First-principles data

We ran r2SCAN+rVV10 and r2SCAN on SrSn₂O₃ (Pcca, #54) and found that its phonon frequency ω of the mode with the highest Raman intensity is 122 cm-1, its area percentage of the strongest Raman peak is 27, its scattering efficiency of the strongest Raman line is 370 ×10⁻⁹ per cm per sr, its Raman efficiency summed over all modes is 1400 ×10⁻⁹ per cm per sr and its average ion-clamped dielectric constant is 3.92.
Experiment gives ZnO (P63mc) an electronic permittivity of 3.73. We ran r2SCAN on ZnO (P3m1) and found that its phonon frequency ω of the mode with the highest Raman intensity is 81 cm-1, its area percentage of the strongest Raman peak is 44, its scattering efficiency of the strongest Raman line is 25 ×10⁻⁹ per cm per sr, its Raman efficiency summed over all modes is 58 ×10⁻⁹ per cm per sr and its average ion-clamped dielectric constant is 4.42.
We ran r2SCAN on AlB2-type YB₂ and found that its phonon frequency ω of the mode with the highest Raman intensity is 601 cm-1.
When Nb₃Sb₂Te₅ (I4̄3m, #217) is calculated with r2SCAN, the phonon frequency ω of the mode with the highest Raman intensity is 176 cm-1, the area percentage of the strongest Raman peak is 30, the scattering efficiency of the strongest Raman line is 7400 ×10⁻⁹ per cm per sr, the Raman efficiency summed over all modes is 24000 ×10⁻⁹ per cm per sr and the average ion-clamped dielectric constant is 21.60.
When ordered Cs₀.₂₅Na₀.₇₅Li₃GeO₄ (I4/m, #87) is calculated with r2SCAN, the phonon frequency ω of the mode with the highest Raman intensity is 767 cm-1, the area percentage of the strongest Raman peak is 39, the scattering efficiency of the strongest Raman line is 75 ×10⁻⁹ per cm per sr, the Raman efficiency summed over all modes is 190 ×10⁻⁹ per cm per sr and the average ion-clamped dielectric constant is 2.79.
We ran r2SCAN on CaBiO₃ (R3, #146) and found that its phonon frequency ω of the mode with the highest Raman intensity is 591 cm-1, its area percentage of the strongest Raman peak is 36, its scattering efficiency of the strongest Raman line is 1000 ×10⁻⁹ per cm per sr, its Raman efficiency summed over all modes is 2800 ×10⁻⁹ per cm per sr and its average ion-clamped dielectric constant is 4.71.
When LaYO₂Te (I4mm, #107) is calculated with r2SCAN, the phonon frequency ω of the mode with the highest Raman intensity is 464 cm-1, the area percentage of the strongest Raman peak is 50, the scattering efficiency of the strongest Raman line is 180 ×10⁻⁹ per cm per sr, the Raman efficiency summed over all modes is 350 ×10⁻⁹ per cm per sr and the average ion-clamped dielectric constant is 6.30.
We ran r2SCAN+rVV10 and r2SCAN on ordered Cd₀.₅Zn₀.₅Te (Cm, #8) and found that its phonon frequency ω of the mode with the highest Raman intensity is 126 cm-1, its area percentage of the strongest Raman peak is 52, its scattering efficiency of the strongest Raman line is 190 ×10⁻⁹ per cm per sr, its Raman efficiency summed over all modes is 360 ×10⁻⁹ per cm per sr and its average ion-clamped dielectric constant is 7.52.
We ran r2SCAN on Nd₃CuSnS₇ (P6₃, #173) and found that its phonon frequency ω of the mode with the highest Raman intensity is 345 cm-1, its area percentage of the strongest Raman peak is 46, its scattering efficiency of the strongest Raman line is 2600 ×10⁻⁹ per cm per sr, its Raman efficiency summed over all modes is 5700 ×10⁻⁹ per cm per sr and its average ion-clamped dielectric constant is 7.03.
We ran r2SCAN on ordered Sr₀.₅Ca₀.₅HfO₃ (Pmc2₁, #26) and found that its phonon frequency ω of the mode with the highest Raman intensity is 427 cm-1, its area percentage of the strongest Raman peak is 12, its scattering efficiency of the strongest Raman line is 18 ×10⁻⁹ per cm per sr, its Raman efficiency summed over all modes is 150 ×10⁻⁹ per cm per sr and its average ion-clamped dielectric constant is 4.08.
When ZnGaON (Pmc2₁, #26) is calculated with r2SCAN, the phonon frequency ω of the mode with the highest Raman intensity is 272 cm-1, the area percentage of the strongest Raman peak is 61, the scattering efficiency of the strongest Raman line is 470 ×10⁻⁹ per cm per sr, the Raman efficiency summed over all modes is 780 ×10⁻⁹ per cm per sr and the average ion-clamped dielectric constant is 5.06.
We ran r2SCAN+rVV10 and r2SCAN on Cs2S3 (Cmc21) and found that its phonon frequency ω of the mode with the highest Raman intensity is 465 cm-1, its area percentage of the strongest Raman peak is 31, its scattering efficiency of the strongest Raman line is 530 ×10⁻⁹ per cm per sr, its Raman efficiency summed over all modes is 1700 ×10⁻⁹ per cm per sr and its average ion-clamped dielectric constant is 3.70.